formula, space group, case, theory, result
beta-Ga2O3, -, "La-for-Ga substitution, octahedral Ga site, neutral charge state", r2SCAN, distance between La and its nearest O neighbour 2.24 Å; radial force constant of the shortest La–O pair 8.7 eV/Å²; distance from La to each of its 2nd to 3rd closest O neighbors 2.26 Å; radial force constant kr between La and each of the 2nd to 3rd closest neighbouring O atoms 8.2 eV/Å²; distance between La and its 4th closest O neighbour 2.41 Å; La–O stretching force constant for the 4th nearest O atom 4.4 eV/Å²
monoclinic HfO2, P21/c, "La-for-Hf substitution, net charge -1 e", HSE06, distance between La and its nearest O neighbour 2.22 Å; radial force constant of the shortest La–O pair 8.4 eV/Å²; interatomic distance r_La–O (2nd nearest O) 2.24 Å; bond-stretching force constant between lanthanum and its 2nd closest oxygen atom 7.2 eV/Å²; La–O distance (3rd nearest O atom) 2.29 Å; La–O bond-stretching force constant k (3rd closest O atom) 6.6 eV/Å²